Crystal & Symmetry & Method & Mean electron effective mass [electron masses] \\
\hline
CsRbAuCl & R3m & MS0 & 0.49 \\
Ba3MoO6 & C2/m & DFT-r2SCAN & 0.88 \\